DFT results

crystal, symmetry, system, theory, computed minimum vertical band gap [eV]
Bi2O2Se, I4/mmm, "+2.25% biaxial strain in the (001) plane, other dimensions held", PBE+D4, 1.158